{"formula": "LaAl₂B₂₈", "sg": "P1, no. 1", "xc": "r2SCAN shifted to the HSE06 gap", "refractive index at 589 nm (at 50° from a)": 2.99, "refractive index at 589 nm (at 40° from a)": 3.11, "refractive index at 589 nm (at 25° from b)": 3.43}
{"formula": "La2MoO5", "sg": "P4/m", "xc": "r2SCAN+U", "electron density of states mass [m_e]": 7.6, "effective density of conduction states at 300 K [per cm³]": 5.3e+20, "distance to the next conduction band of its spin [eV]": 0.00, "hole mass [m_e]": 3.9, "hole density of states mass [m_e]": 7.5, "effective density of valence states at 300 K [per cm³]": 5.1e+20}
{"formula": "BaGeS₂", "sg": "P2₁/c, no. 14", "xc": "r2SCAN+rVV10", "volume [Å³/atom]": 26.8}
{"formula": "EuMn(CO3)2", "sg": "R-3", "xc": "r2SCAN+U", "quadrupole coupling size (O) [MHz]": 7.58, "highest NQR line (O) [MHz]": 2.02}